compound  space group  case  method  mean atomic volume [Å³/atom]
Ga2Pd3  P-3m1  -  PET-MAD-S 1.6 (machine-learned potential)  15.7
SnSiO4  P312  +1.5% biaxial strain in the (0001) plane  rigid-ion Morse (force field)  20.7